First-principles data

* amorphous In-Zn oxide (In:Zn = 5:1), In atom (bonded to 4 O; to 5 O without the defect; 2.61 Å from the defect) at an O vacancy (charge +2; the missing O was bonded to 3 In and 1 Zn; nearest metals Zn at 2.5 Å, In at 2.6 Å, In at 2.7 Å, In at 2.7 Å and In at 3.0 Å): DFT (r2SCAN) (remark: not checked against measurements; a learned potential made the glass; without the cell's charged background, about 0.2 eV higher per unit of positive charge; with the core hole its sign may differ) In 1s BE shift (initial state only) vs. mean In BE of the defect-free film 0.97 eV, initial-state indium 1s core-electron binding energy minus that of the same atom without the defect 0.72 eV
* β-phase Si3N4 (0001) surface with areal densities of 6.0 NH2/nm² and 6.0 NH/nm², band of the scissor of NH2 bonded to Si (one mode per cell) at the reacting site after the step N-H* + SiMe3Cl → N-SiMe2Cl* + CH4, cell area 1.5 nm²: HSE06-D3(BJ) (remark: not checked against measurements; the product may have lower forms) IR intensity per cell from the dynamic dipole normal to the surface 18 km/mol
* 4H-SiC(0001), with one H on each top Si atom, Hf atom (in C6H18HfN3; bonded to 3 N, and to Si of the surface) of the adsorbed product of the step Si-H* + Hf(NMe2)4 → Si-Hf(NMe2)3* + HNMe2, coverage 1.02 per nm²: HSE06 ΔSCF on r²SCAN+rVV10 geometries (remark: its lab check passed, but had no case like this; its calibration, in a metal, may not carry over; the product may have lower forms; less sure for a transition metal in a compound) Hf 4f7/2 core ionization energy (relative to the vacuum level of the surface with no adsorbate, calibrated using one experimental peak) 20.57 eV
* the gas-phase dissociative electron attachment e⁻ + ReO(OMe) → ReO⁻ + OCH3: ωB97M-V//ωB97X-D3(BJ) (remark: not checked against measurements) thermodynamic energy threshold E_thr at 0 K 3.00 eV
* 2H-molybdenum disulfide, Bi at the Mo position (Bi_Mo): r²SCAN+rVV10 with HSE06 band edges (remark: not converged with the cell's size; spin-orbit coupling matters here, and is left out; a charge may not be stable; this method missed its lab check) ε(0/+) − Ev 0.00 eV, Ec − ε(0/+) 1.48 eV
* the reaction cyclo[CH(CH2CH3)CH2CH2CH2CH2]* → cyclo[C(CH2CH3)CH2CH2CH2CH2]* + H* on Al/Ni-terminated NiAl(110): RPBE//rev-vdW-DF2 (remark: the barrier may be too low, as DFT didn't follow the whole path) transition-state level on the energy profile, with the gas-phase reactant as zero 2.04 eV
* SiI2CH2CHCH2* decomposition to CH2CHCH2* + SiI2* on an Si-terminated PtSi(011) slab with axes labelled so that b < a < c: harmonic transition-state theory on rev-vdW-DF2 (remark: this method missed its lab check on barriers; a lower path, on which other bonds change too, may exist) log10 k_fwd (s⁻¹) at 200 °C -0.2, log10 k_fwd (s⁻¹) at 300 °C 2.4, log10 k_fwd (s⁻¹) at 400 °C 4.2, log10 of the reverse reaction rate per site in s⁻¹ at unit coverages and 300 °C 4.9
* clean molybdenum (110) surface, reaction [C6H5N]H* + AlEt3 → [C6H5N]AlEt2* + C2H6 (AlEt3 = triethylaluminium) at a full inhibitor layer of aniline (bound by aniline → C6H6N* + ½ H2; 2.6 per nm²), 1.54 nm² supercell: r²SCAN+rVV10 H–C distance between the reacting atoms in the transition state 1.51 Å, Al–N distance between the reacting atoms in the transition state 1.97 Å, N–H distance between the reacting atoms in the transition state 1.35 Å, Al–C distance between the reacting atoms in the transition state 2.16 Å
* B2 ruthenium aluminide [Pm-3m], Ta at the Al position (Ta_Al): DFT (PBEsol) (remark: not checked against measurements) principal value of the isotropic elastic dipole tensor, P (positive = expansive) 6.7 eV
* hexagonal aluminum nitride (AlN) [P6_3mc], (0001) I1 intrinsic stacking fault, spacing between periodic images d = 47 Å: TASK on r²SCAN geometries (remark: not checked against measurements) theoretical band gap reduction 0.066 eV, VBM shift relative to the perfect crystal 0.016 eV, conduction-band-edge shift with respect to the defect-free crystal, ΔE_CBM -0.050 eV
* GaCl3 on the clean bixbyite In2O3(111) surface, molecularly adsorbed at 0.56 per nm²: r²SCAN+rVV10 minimum Cl-In distance between adsorbate Cl and surface In 2.72 Å, minimum Ga-O distance between adsorbate Ga and surface O 1.85 Å, largest change in Ga-Cl bond length on adsorption 0.271 Å
* alpha-gallium nitride, Ru at the Ga position (Ru_Ga), charge state +1, free-carrier scattering neglected, defect concentration 1 × 10²⁰ cm⁻³, T = 300 K, RTA: HSE06 (partly with r²SCAN force constants) + T-matrix and Boltzmann transport (remark: the same calculation in r2SCAN missed its lab check on dopants that give free carriers; the defect's scattering is probably a little low; from a small supercell, whose images affect the defect strongly) 50% accumulation frequency of the lattice thermal conductivity 2.2 THz, phonon MFP Λ at κ_cum/κL = 50% 890 nm
* initially clean a-Al2O3 after O → 2 F exchange at 2.7 O sites per nm², 1.11 nm² surface cell: r²SCAN+rVV10 (remark: a rebuilt layer, which a real surface needn't reach; from a provisional projection; one patch of a glass that a learned potential made; the slab may be too thin) initial-state average ICOHP of the back bonds to O left unbroken, for surface Al that gains 1 added F neighbors -5.61 eV, bond-averaged ICOHP for intact back bonds from surface Al with 1 added F to neighboring O, after modification -5.49 eV
* amorphous In-Ga-Zn-O (In:Ga:Zn = 3:2:1), In atom (bonded to 5 O; 3.81 Å from the defect) at an O vacancy holding one H (charge -1; as H on metal; the missing O was bonded to 3 In and 1 Ga; nearest metals Ga at 2.0 Å, In at 2.3 Å, In at 2.3 Å, In at 2.8 Å and Zn at 3.5 Å): HSE06 on r²SCAN geometries (remark: such values missed their lab check, which had only other elements; a learned potential made the glass; it may ionize in a larger cell; metals trap two of the electrons, and in HSE06 such forms are almost never as stable as charge +1; includes a lasting rearrangement of the glass) ¹¹⁵In NMR quadrupolar coupling parameter C_Q -240 MHz
* amorphous MgSiO3, reaction Mg-O + H2O → Mg-OH + H-O of one molecule with one Mg-O bond, at one 1.97 Å bond picked for a low transition state and for a low product, with the attacked Mg bonded to 4 O, and the leaving O to 1 Si and 2 Mg at angles of 91° and 141° to the bond: r²SCAN+rVV10 (remark: this method missed its lab check on reaction energies; a learned potential made the glass; other bonds change too; the search is unsure in glasses with a metal; the attacked bond doesn't fully break) reaction Gibbs energy at 25 °C and 1 bar partial pressure of each gas -0.58 eV, reaction Gibbs energy at 400 °C and 1 bar partial pressure of each gas 0.03 eV, reaction Gibbs energy at 900 °C and 1 bar partial pressure of each gas 0.80 eV
* L12 scandium trialuminide [Pm-3m], cell and coordinates from the r²SCAN meta-GGA: r²SCAN + Boltzmann transport with a constant relaxation time (remark: this method missed its lab check on Hall coefficients for a constant mean free path) ordinary Hall effect (OHE) coefficient at 295 K (weak field, negative for electrons) -2.69 ×10⁻¹⁰ m³/C
* amorphous WO3 with an OH density of 4.1 nm⁻², as a model of native W oxide, reaction O-[C4H13NSi]* + HfCl4 → O-HfCl3* + [C4H13NSi]Cl at a full inhibitor layer of bis(dimethylamino)dimethylsilane (bound by SiMe2(NMe2)2 + 2 H* → SiC4H13N* + C2H7N; 2.0 per nm²), less one molecule per cell,, supercell area 1.46 nm², p_gas = 10 Pa: transition-state theory on HSE06-D3(BJ)//r²SCAN+rVV10 (remark: not checked against measurements; an upper limit; one patch of a glass that a learned potential made; the product isn't quite the equation's; with estimated vibrations) log10(k/s⁻¹) from the adsorbed state at 250 °C -17.9
* perovskite CaHfO3, (001) film at +2% biaxial strain, space group P21/m, pseudocubic axes a ≤ b: DFT (PBEsol) (remark: not checked against measurements) lattice parameter along the a axis 4.054 Å, unit-cell edge length b 4.054 Å, c-axis length 3.933 Å, Vf.u. 64.59 Å³, mean metal–anion–metal bridging angle between octahedra 146.6 °, maximum angular distortion of the unit cell from 90° 1.9 °
* diamond-cubic germanium [Fd-3m], substitutional Mn (Mn_Ge), overall spin moment 4 μB when the defect charge is -1, 5 μB when it is -2: DD-r²SCAN (remark: such values missed their lab check) relaxation energy in charge state -1, from the equilibrium geometry of charge state -2 0.05 eV, SHR in charge state -1, from the geometry of charge state -2 4.4, ħΩ (charge -1, -1/-2 configuration coordinate) 10 meV, relaxation energy in charge state -2, from the equilibrium geometry of charge state -1 0.06 eV, SHR in charge state -2, from the geometry of charge state -1 5.1, ħΩ (charge -2, -1/-2 configuration coordinate) 11 meV
* Ga2O3 in the amorphous state, Ga atom (bonded to 4 O; 3.52 Å from the defect) at an O vacancy holding one H (charge +1; as H on metal; the missing O was bonded to 3 Ga; nearest metals Ga at 1.8 Å, Ga at 2.0 Å, Ga at 2.9 Å, Ga at 3.0 Å and Ga at 3.4 Å): LAK on r²SCAN geometries (remark: such values missed their lab check; a learned potential made the glass) ⁷¹Ga QCC (C_Q) -12.8 MHz
* monoclinic zirconia [P2_1/c], Fe at the Zr position (Fe_Zr), charge +1, spin 5/2, about C1 symmetry, nucleus: O with 1 Fe at 2.07 Å and 3 Zr at 2.11 to 2.24 Å, 2.07 Å from the atom with the most spin: PBEsol on HSE06 geometries (remark: not a gapped ground state in this method) ¹⁷O hyperfine coupling (Axx + Ayy + Azz)/3 -12.7 MHz, ¹⁷O axial hyperfine parameter b with A∥ = a + 2b -2.94 MHz, ¹⁷O quadrupole coupling constant -1.77 MHz, net spin within the atom's Voronoi cell 0.124 electrons
* zinc-blende indium phosphide [F-43m], I at the P position (I_P), charge state +2: DFT (r2SCAN) shortest I–In distance around I (×4) 3.05 Å, I–In stretching force constant for the 4 nearest In neighbors 1.4 eV/Å²
* silicon-I, Si interstitial (Si_i), minimum-energy configuration at every charge state: DFT (r2SCAN) relaxation volume in charge state 0 12.2 Å³, lowest (most negative or least positive) strain derivative of the formation energy among defect orientations, (001) biaxial tension, q = 0 -123 meV/%, maximum dE_f/dε over defect orientations for biaxial tensile strain in the (001) plane, charge state 0 -79 meV/%, lowest slope of formation energy vs. tensile strain among defect orientations, uniaxial stress along [110], charge 0 -119 meV/%, strain derivative of the defect formation energy for uniaxial stress along [110] (tensile strain positive), charge state 0, maximum over defect orientations 4 meV/%
* tetragonal barium titanate [P4mm], Ni at the Ba position (Ni_Ba): DD-RSH-CAM (remark: the perfect host is probably unstable at 0 K; less sure for a partly filled d or f shell; this method missed its lab check) ε(0/+) − Ev 0.92 eV, Ec − ε(0/+) 3.43 eV, ε(2-/0) − Ev 3.59 eV, Ec − ε(2-/0) 0.75 eV